ordered CdSe0.5Te0.5 in Pmn2_1, Bi atom occupying a Te lattice site (Bi_Te), doped with 12.5% bismuth by DFT-PBEsol (remark: doubtful: the moment doesn't fit the electron count, so bands are partly filled on this k-mesh) -> net spin moment of the cell 0.630 μB, largest spin moment on one atom 0.142 μB
ordered Mg0.5Cd0.25Zn0.25O (110) in P4mm, t_film = 11.1 Å by DFT-PBE -> surface energy 0.49 J/m²